DFT results

SrInTaO5 (C2/c), holes by r²SCAN + spin-orbit coupling -> Seebeck coefficient at 300 K (doping 1e+18 per cm³) 692 μV/K, Seebeck coefficient at 300 K (doping 1e+19 per cm³) 494 μV/K, Seebeck coefficient at 300 K (doping 1e+20 per cm³) 298 μV/K, Seebeck coefficient at 300 K (doping 1e+21 per cm³) 117 μV/K